HISS gives GaHf$_{6}$P$_{2}$(10-10) surface in P-62m (d$_{slab}$ = 18.5 Å) (remark: doubtful: it includes the strain energy of another functional's geometry) a surface energy of 1.96 J/m2.
PBEsol predicts that the (10-11) surface of Ru2Pt3 in R-3m (4.7 Å film) has a surface energy of 2.56 J/m2.
MACE-MPA-0 (machine-learned potential) gives the (100) surface of Co3Ni2O8 in C2/m (4.4 Å film) a surface energy of 0.87 J/m2.
r²SCAN gives HfPt$_{2}$(001) surface in I4/mmm (d$_{slab}$ = 13.0 Å) a surface energy of 1.78 J/m2.
LDA predicts that the (010) surface of CdSbO2Cl in P21/m (6.0 Å film) (remark: doubtful: it includes the strain energy of another functional's geometry) has a surface energy of 0.81 J/m2.
MACE-MPA-0 (machine-learned potential) gives CoFe$_{2}$Mn$_{2}$(10-11) surface in R-3m (d$_{slab}$ = 8.4 Å) a surface energy of 2.91 J/m2.
LDA predicts that Ag$_{2}$AuGaLa$_{4}$(11-20) surface in R-3m (d$_{slab}$ = 7.9 Å) (remark: doubtful: it includes the strain energy of another functional's geometry) has a surface energy of 0.96 J/m2.
rev-vdW-DF2 predicts that Al$_{4}$CoNi$_{2}$(0001) surface in R-3m (d$_{slab}$ = 6.5 Å) (remark: doubtful: it includes the strain energy of another functional's geometry) has a surface energy of 1.83 J/m2.
MACE-MPA-0 (machine-learned potential) gives a (110)-oriented surface of tetrataenite (FeNi) (d$_{slab}$ = 3.5 Å) a surface energy of 2.08 J/m2.
HSE12 predicts that IPSrZr(11-20) surface in R3m (d$_{slab}$ = 8.1 Å) (remark: doubtful: it includes the strain energy of another functional's geometry) has a surface energy of 0.55 J/m2.
TM predicts that ScTi$_{3}$(001) surface in Cmcm (d$_{slab}$ = 7.0 Å) (remark: doubtful: it includes the strain energy of another functional's geometry) has a surface energy of 2.10 J/m2.
LDA gives SbSc$_{5}$Se$_{5}$(100) surface in C2/m (d$_{slab}$ = 11.5 Å) (remark: doubtful: it includes the strain energy of another functional's geometry) a surface energy of 1.48 J/m2.
r²SCAN predicts that Ge$_{4}$Ni$_{3}$(001) surface in C2/m (d$_{slab}$ = 9.3 Å) has a surface energy of 1.26 J/m2.
rev-vdW-DF2 gives In$_{2}$MgRu(110) surface in Cmcm (d$_{slab}$ = 9.7 Å) (remark: doubtful: it includes the strain energy of another functional's geometry) a surface energy of 1.28 J/m2.
PBEsol predicts that the (010) surface of Fe2P2O7 in C2/m (8.0 Å film) (remark: doubtful: the cells may differ in a second way, such as a distortion that only some of them made, so their differences needn't come from the stated change) has a surface energy of 0.32 J/m2.
HSE06 gives the (010) surface of RuIrCo4 in Amm2 (7.8 Å film) (remark: doubtful: it includes the strain energy of another functional's geometry) a surface energy of 2.00 J/m2.
HSE06 predicts that Cd$_{2}$HgMg$_{2}$Te$_{5}$(100) surface in Imm2 (d$_{slab}$ = 9.2 Å) has a surface energy of 0.25 J/m2.
r²SCAN predicts that the (010) surface of Cs2Li3At5 in C2/m (7.2 Å film) has a surface energy of 0.15 J/m2.
HSE12s predicts that the (11-20) surface of Au2Cu3InSn6 in R-3 (3.7 Å film) (remark: doubtful: it includes the strain energy of another functional's geometry) has a surface energy of 0.50 J/m2.
PET-OMat-S (machine-learned potential) predicts that the (001) surface of RbLiBr2 in P4/nmm (9.6 Å film) has a surface energy of 0.08 J/m2.
rVV10 gives Cu$_{2}$Pt(10-10) surface in P-3m1 (d$_{slab}$ = 9.2 Å) (remark: doubtful: it includes the strain energy of another functional's geometry) a surface energy of 1.82 J/m2.
r2SCAN+SOC predicts that Ru$_{2}$Ta(101) surface in I4$_{1}$/amd (d$_{slab}$ = 7.6 Å) (remark: doubtful: it includes the strain energy of another functional's geometry) has a surface energy of 3.14 J/m2.
r²SCAN predicts that Fe$_{2}$PtTa(100) surface in I-4m2 (d$_{slab}$ = 7.4 Å) (remark: doubtful: it includes the strain energy of another functional's geometry) has a surface energy of 2.67 J/m2.
PET-OMAD-S (machine-learned potential) predicts that Ag$_{2}$CaSe$_{4}$Te(110) surface in Imma (d$_{slab}$ = 14.1 Å) has a surface energy of 0.29 J/m2.